Compound; Space group; System; Theory; Result
Ca2TiO4; I4/mmm; on the lattice of Ca2SiO4; DFT-LDA; computed smallest direct gap 2.335 eV
triclinic Ge3Se4O2; No. 1; +2.4% (010) biaxial strain, out-of-plane dimension fixed; DFT (PBEsol); "energy relative to the unstrained cell 6.332 meV/atom; mean in-plane stress, positive in tension 1.765 GPa"
GaAlB2Sb4; Amm2; -; HSE06 hybrid DFT; lowest optical phonon at the zone centre (negative if imaginary) 57.88 cm⁻¹
trigonal Ca3Cd2Cu2As4; No. 164; (11-20) in-plane biaxial strain of -2.25%; HISS; computed band gap 1.02 eV